Calculations on Fe5Co6Si (space group Immm) with HSE06 yield a calculated electronic band gap of 0.00 eV.
With r2SCAN, we obtain for a (11-20)-oriented surface of Nb2C (space group P-3m1, no. 164) (thickness t = 7.8 Å) an electronic DOS in a window of about ±0.2 eV centered on the Fermi energy of 0.555 states/eV per atom.
With LDA, we obtain for an atomically thin sheet of PbO (space group P63mc, no. 186) (N = 2 layers) (remark: doubtful) an electron affinity (EA) of 2.76 eV.
With r2SCAN, we obtain for a neutral O vacancy (4-fold site) in KTcO3 (space group P21/m) (30-atom cell, from the pure elements) a formation enthalpy of 3.17 eV.
With HISS, we obtain for YAgS2 (space group P2/m, no. 10) a calculated electronic band gap of 3.49 eV.
Calculations on TlGeSbBr6 (space group P312, no. 149) with PBEsol (remark: doubtful) yield an electron effective mass of 0.38 m0.
With PBEsol, we obtain for a (001)-oriented surface of cubic RuSe2 (thickness t = 6.0 Å) an electron affinity (EA) of 4.41 eV.
Calculations on a V_{P}[0] center in ordered AlP0.5As0.5 (space group P-4m2, no. 115) (32-atom supercell, elemental reference states) with MACE-MPA-0 (machine-learned potential) yield a formation enthalpy of 3.60 eV.
With MS-B86bl, we obtain for a (100)-oriented surface of Au4InSnSb2 (space group I4/mmm, no. 139) (thickness t = 14.1 Å) a work function Φ of 4.38 eV.
With HSE06, we obtain for Sc2Mo2Cr7Co (space group Pm) (far pair) an electronic DOS in a window of about ±0.4 eV centered on the Fermi energy of 0.618 states/eV per atom.
Calculations on a (101)-oriented surface of Hf5Ru4In (space group P4/mmm, no. 123) (thickness t = 9.4 Å) with WC yield an electronic DOS in a window of about ±0.2 eV centered on the Fermi energy of 0.746 states/eV per atom.
With OFR2, we obtain for a (110)-oriented surface of ZnTiO3 (space group Cmc21, no. 36) (thickness t = 11.8 Å) (remark: doubtful: it includes the strain energy of another functional's geometry) an E_surf of 1.13 J/m2.